Calculated properties

Formula; Symmetry; Theory; Result
VRu2Pd; P4/mmm; r2SCAN; "bare Drude plasma energy 6.10 eV; lowest bare plasma energy over all polarisations 5.78 eV; lowest bulk plasmon energy 9.56 eV; localised surface plasmon Q factor (−ε_1/ε_2) for 633 nm light 0.21; opaque-surface solar absorptance α_sol 28 %; T_lum (film thickness 10 nm) 7 %"
Sc2ZrAu4Zn2; Amm2, #38; r2SCAN; "bare Drude plasma energy 3.20 eV; lowest bare plasma energy over all polarisations 2.21 eV; lowest bulk plasmon energy 12.21 eV; localised surface plasmon Q factor (−ε_1/ε_2) for 633 nm light 0.10; opaque-surface solar absorptance α_sol 42 %; T_lum (film thickness 10 nm) 24 %"
Hf3ZrGe2; Fmm2, #42; r2SCAN; "bare Drude plasma energy 3.71 eV; lowest bare plasma energy over all polarisations 2.81 eV; lowest bulk plasmon energy 18.29 eV; opaque-surface solar absorptance α_sol 48 %; T_lum (film thickness 10 nm) 28 %; width of the hyperbolic region 0.00 eV"
Y6GeAs2S3; C2/m, #12; r2SCAN; "bare Drude plasma energy 4.28 eV; lowest bare plasma energy over all polarisations 4.21 eV; lowest bulk plasmon energy 16.84 eV; opaque-surface solar absorptance α_sol 61 %; T_lum (film thickness 10 nm) 56 %; width of the hyperbolic region 0.00 eV"
Sc4SeS4; C2/m; r2SCAN; "bare Drude plasma energy 3.42 eV; lowest bare plasma energy over all polarisations 3.03 eV; lowest bulk plasmon energy 19.20 eV; opaque-surface solar absorptance α_sol 64 %; T_lum (film thickness 10 nm) 85 %; width of the hyperbolic region 0.00 eV"
LaFeNi4; P-6m2, #187; r2SCAN; "bare Drude plasma energy 3.73 eV; lowest bare plasma energy over all polarisations 3.47 eV; lowest bulk plasmon energy 12.04 eV; localised surface plasmon Q factor (−ε_1/ε_2) for 633 nm light 0.28; opaque-surface solar absorptance α_sol 37 %; T_lum (film thickness 10 nm) 20 %"
BaCa2MgNi; P4/mmm, #123; r2SCAN; "bare Drude plasma energy 2.99 eV; lowest bare plasma energy over all polarisations 2.88 eV; lowest bulk plasmon energy 8.81 eV; localised surface plasmon Q factor (−ε_1/ε_2) for 633 nm light 0.34; opaque-surface solar absorptance α_sol 46 %; T_lum (film thickness 10 nm) 39 %"
Ti5Mn4Al; P4/mmm, #123; r2SCAN; "bare Drude plasma energy 3.53 eV; lowest bare plasma energy over all polarisations 2.20 eV; lowest bulk plasmon energy 16.23 eV; opaque-surface solar absorptance α_sol 44 %; T_lum (film thickness 10 nm) 18 %; width of the hyperbolic region 0.00 eV"